Simulation summary

r2SCAN meta-GGA predicts that Sc3MgZr4Tc16 (P3m1) has a shear modulus G of 38 GPa and a Young's modulus of elasticity of 109 GPa. phonons at Γ and the response to a field (r2SCAN) predicts that LaHTe (P-6m2) (temperature: 900, bands: hse06, carriers: electrons, doping: 19) has an AMSET input static dielectric constant ε0 of 14.0 and an effective polar-mode energy Epo of 38 meV. r2SCAN with the gap of HSE06, with independent particles gives BYNO (Fm-3m) (gap: HSE06, wavelength: 190, period: 100, width: 30, height: 150) an index of refraction of the film at 190 nm of 2.15 and an imaginary part of the film's refractive index at 190 nm of 1.19. isotropic Eliashberg theory in r2SCAN predicts that CrB-type tantalum monoboride has an isotropic Eliashberg Tc of 0.0 K. As measured, TaB (Cmcm) has a superconducting temperature of 4 K. DFT (PBEsol) predicts that K2AgAu2 (Immm) has a mean atomic volume of 26.8 Å³ per atom. r2SCAN, for the best-conducting or the mean polarisation predicts that ScNb3O8 (P-4m2) has an energy ħω_pl of the lowest plasma resonance (highest-conductivity or mean polarisation) of 1.87 eV. DFT (PBEsol) gives AgTa3O8 (P-1) a bulk modulus B0 of 156 GPa. r2SCAN meta-GGA predicts that Ca10Sc2N7 (P-3m1) has a mass density of 2.50 g/cc, a ΔE vs. competing phases of 66 meV per atom, a cohesive energy of the solid of 4.39 eV atom⁻¹ and a density of states at the Fermi level of 0.19 per eV per atom. r2SCAN+U gives Cu2Pd3O8 (Pmn2_1) a bulk modulus B0 of 146 GPa. r2SCAN meta-GGA gives Pd3CuZn4 (P4/mmm) (no spin) a mean atomic volume of 13.6 Å³ per atom. HSE06 hybrid DFT gives chalcopyrite zinc silicon nitride a computed direct band gap of 4.77 eV. DFT (PBEsol) predicts that a (10-14) slab of Ti2B2C (P6_3/mmc) has a work function of 4.20 eV. r2SCAN meta-GGA gives MnSn2Sb3Te2 (R-3m) a max. atomic moment of 4.41 μB, a Js of 0.22 T, a modulus of the electron spin polarization P(EF) of 18 % and an energy change from FM to the most stable non-FM ordering of 31 meV per magnetic atom. r2SCAN+rVV10 gives a (101) slab of Tm3S4 (C2/m) a work function of 3.14 eV. perturbation theory (r2SCAN) gives AuAlGeTe4 (I-4) (temperature: 600, bands: hse06, carriers: holes, doping: 19) an optical dielectric constant (AMSET input) of 12.6. HSE06 hybrid DFT gives Li2CuVS4 (P-42m) an E_f of -1.06 eV atom⁻¹. r2SCAN meta-GGA predicts that boron nitride (P6_3mc) (temperature: 300, grain: 20) has a lattice thermal conductivity along the c axis at 300 K (BTE, r2SCAN) of 133.71 W/mK. Measurements on BN (hexagonal, P63/mmc) find a thermal conductivity of 1.7 W/(m K) (polycrystal, along c, 298 K, pyrolytic BN, textured). r2SCAN meta-GGA predicts that NaGa2As2 (R-3m) has a mean atomic volume of 22.9 Å³ per atom. r2SCAN meta-GGA predicts that a (102) slab of copper aluminum disulfide (P-42c) (remark: may be polar) has an E_surf of 0.75 J m⁻². r2SCAN+U, Reuss's bound at 300 K predicts that CaMn4O5 (P-1) has a r2SCAN+U Reuss bulk modulus BR at 300 K of 140.4 GPa. HSE06 hybrid DFT predicts that LiCaAlSb2 (P3m1) has a mean atomic volume of 26.2 Å³ per atom. r2SCAN meta-GGA predicts that Zr2TaBeB5 (P3m1) has a computed VBM–CBM gap of 0.00 eV. HSE06 hybrid DFT predicts that Ba2Pb2ZrO6 (R-3) has a computed VBM–CBM gap of 3.09 eV. r2SCANh gives Tl4CdTe3 (I4/mcm) a magnetization M of 0.00 μB/atom. r2SCAN meta-GGA predicts that Li3Mn3Ge2 (P-4m2) has an E_f of -0.25 eV atom⁻¹. strained cells' levels (r2SCAN, without spin-orbit coupling) predicts that aluminum monotelluride (P6_3/mmc) (temperature: 300, bands: hse06, carriers: electrons, doping: 19) has an electron deformation potential of 3.1 eV. Boltzmann equation in r2SCAN gives Pb4Sn2Ta2O13 (C222_1) (temperature: 300) a mean phonon Γ/ω (r2SCAN, 300 K) of 10.3 %. r2SCAN meta-GGA gives ZrTaC2 (R-3m) a bulk modulus B0 of 284 GPa. G0W0 from r2SCAN, with spin-orbit coupling where it matters, at 300 K gives ZnPdO3 (C2/m) a DOS mass of electrons mde from G0W0 quasiparticle bands of 2.67 mₑ. r2SCAN meta-GGA gives nickel triphosphide (Im-3) an electron-phonon resistivity at 300 K of 66.4 micro-ohm cm. r2SCAN meta-GGA gives Mg2Hg (P4/nmm) an E_f of -0.17 eV atom⁻¹. In experiments on Mg2Hg (phase not stated), the formation enthalpy is -0.276 eV/atom (298 K, Knudsen effusion mass spectrometry). r2SCAN meta-GGA predicts that ordered Hg0.25Cd0.75 (Pm-3m) has a mass density of 10.15 g/cc, a ΔE vs. competing phases of 25 meV per atom, a cohesive energy of the solid of 0.90 eV atom⁻¹ and a density of states at the Fermi level of 0.34 per eV per atom.